Calculated properties

We ran r2SCAN+rVV10 on zinc-blende Al0.67Sc0.33N co-doped with 2.08% Be on the cation sublattice and 2.08% O on the anion sublattice (zero external stress, random alloy modelled by one Al31Sc16BeN47O SQS) (remark: the same calculation in HSE06 missed its lab check) and found that its calculated energy gap (counting any defect levels) is 3.23 eV.
When TiO2 with a rutile-type crystal structure ((101) film, +2% epitaxial strain, P1 structure) is calculated with GGA-PBEsol (remark: not checked against measurements), the calculated energy gap is 1.95 eV.
When tetragonal (P42/nmc) ZrO2 with Si on 6.25% of the cation sites (stress-free, one quasi-random Zr30Si2O64 cell) is calculated with HSE (remark: not checked against measurements; the tetragonal cell is distorted, and is tetragonal only on average), the calculated energy gap (counting any defect levels) is 5.75 eV.
We ran HSE06 on r2SCAN+rVV10 geometries on polar orthorhombic (Pca21) HfO2 with Dy on 6.25% of the cation sites and compensating vacancies on 1.56% of the O sites (stress-free, one quasi-random Hf30Dy2O63 cell, lowest unconstrained path found for polarization reversal in 32 formula units) (remark: 4f levels left out) and found that its calculated energy gap (at the transition state) is 5.04 eV.
When Ca-alloyed BaTiO3 perovskite with 2 Ca on the Ba sublattice per 8 formula units (space group P4mm, single quasi-random configuration, relaxed stress-free cell) is calculated with GGA-PBEsol (remark: not checked against measurements), the calculated energy gap is 1.92 eV.
When wurtzite AlN with Zn on 25% of the cation sites and Sn on 25% of the cation sites (stress-free, one quasi-random Al24Zn12Sn12N48 cell) is calculated with DFT-LDA (remark: the same calculation in HSE06 missed its lab check), the calculated energy gap (counting any defect levels) is 0.64 eV.
When the P21/c monoclinic phase of Hf0.5Zr0.5O2 with Sb dopants at 6.25% of cation sites and charge-neutralizing O vacancies at 1.56% of sites (zero external stress, random alloy modelled by one Hf15Zr15Sb2O63 SQS) is calculated with HSE (remark: not checked against measurements), the calculated energy gap (counting any defect levels) is 3.22 eV.
When antipolar o-HfO2 (Pbca) with Ti substituted at 3.12% of the cation sites (zero external stress, random alloy modelled by one Hf31TiO64 SQS) is calculated with HSE06 on r2SCAN+rVV10 geometries (remark: not checked against measurements), the calculated energy gap (counting any defect levels) is 4.76 eV.
When polar orthorhombic (Pca21) ZrO2 with Ba on 6.25% of the cation sites and compensating vacancies on 3.12% of the O sites ((111) film at -2% biaxial strain, one quasi-random Zr30Ba2O62 cell) is calculated with DFT-LDA (remark: not checked against measurements), the calculated energy gap (counting any defect levels) is 3.60 eV.
When polar orthorhombic Hf0.5Zr0.5O2 (space group 29) with cation-site Sc at 6.25% and compensating O vacancies on 1.56% of the O sublattice ((111) film, equibiaxial strain +1%, one SQS realization, cell contents Hf15Zr15Sc2O63) is calculated with HSE06 on r2SCAN+rVV10 geometries (remark: not checked against measurements), the calculated energy gap (counting any defect levels) is 5.04 eV.
When wurtzite GaN alloyed with Y at 33.3% of the cation sites (zero external stress, random alloy modelled by one Ga32Y16N48 SQS) is calculated with HSE06 on r2SCAN+rVV10 geometries (remark: this method missed its lab check), the calculated energy gap (counting any defect levels) is 3.06 eV.
We ran GGA-PBEsol on antipolar o-ZrO2 (Pbca) with Ge substituted at 12.5% of the cation sites (zero external stress, random alloy modelled by one Zr28Ge4O64 SQS) (remark: not checked against measurements) and found that its calculated energy gap (counting any defect levels) is 3.31 eV.